When Sn_Ti in Ti in Fm3̄m (1/27 substitution) is calculated with DFT-PBE, the energy of substitution is -1.40 eV.
We ran RPBE on the (100) surface plane of orthorhombic PtSi (5.7 Å thick film) and found that its mean density of states in a window of roughly ±0.2 eV centred on E_F is 0.641 states/eV per atom.
We ran DFT (LDA) on the (110) surface plane of MgZnO₂ in P4/mmm (6.3 Å thick film) and found that its ionisation energy is 4.72 eV.
When the (101) surface of BaCo2As2 in I4/mmm (7.3 Å film) is calculated with r²SCAN+rVV10 (remark: doubtful), the net magnetic moment μ is 0.13 μB per atom.
We ran PET-OMat-S (machine-learned potential) on the (100) surface plane of TiWNi₄ in C2/m (3.9 Å thick film) and found that its surface energy per unit area is 2.46 J m-2.
We ran DFT-HSE06 on a two-dimensional crystal of BN and found that its theoretical bandgap energy is 5.62 eV.
When a two-dimensional crystal of ZrPtS₂Se₂ is calculated with DFT-HSE06 (remark: doubtful), the electron affinity χ is 5.02 eV.
When Ga7P4Sb3 in P1 is calculated with DFT-PBE, the a-axis lattice constant is 4.108 Å, the b-axis length is 7.113 Å and the unit-cell parameter c is 12.26 Å.
When a neutral Mn vacancy in MnZnF4 in Cmmm (24-atom cell) is calculated with DFT-PBE, the total spin moment per cell is 13 Bohr magnetons.
We ran HSE06@PBE on the (112̄0) surface plane of CdMgSSe in R3m (8.3 Å thick film) and found that its theoretical lowest direct bandgap is 3.018 eV.
We ran DFT (LDA) on Mo₂Cr₂CN₃ in P3m1 and found that its formation energy is -0.70 eV per atom.
When Hf₂ZrSnO₈ in I4̄2m is calculated with DFT-PBEsol, the effective mass of electrons is 0.86 m_e.
When a neutral Al vacancy (next to 2 As and 2 P) in Al3PAs2 in Imm2 (30-atom cell) is calculated with DFT-PBE, the total spin moment per cell is 0.970 Bohr magnetons and the maximum spin magnetic moment on a single atom is 0.214 Bohr magnetons.
We ran DFT-r2SCAN on Vac_Cs⁰ in rock salt CsCl in Fm3̄m (32-site supercell) and found that its mean outward relaxation of the nearest neighbours around the defect is 0.164 Å and its largest atomic shift in the host crystal is 0.164 Å.
We ran AM05 on SiO2 in P6322 and found that its effective mass of electrons is 0.56 m_e. Experimentally, SiO2 (amorphous) has an electron mass of 0.5 m_e (film, tunnelling effective mass, thermally grown thin oxide, Fowler-Nordheim tunnelling).
We ran DFT (LDA) on the (110) surface of cubic KBH4 in F-43m (11.9 Å film) and found that its electron affinity χ is 1.26 eV.